First-principles data

tetragonal Ga1 Nb1 W1 (space group I4mm, #107) by r²SCAN+rVV10 → DOS within ~0.4 eV of E_F 0.400 states/eV per atom
AlAg (space group P-3m1), 4 + 4 superlattice by DFT-PBEsol → DOS within ~0.4 eV of E_F 0.303 states/eV per atom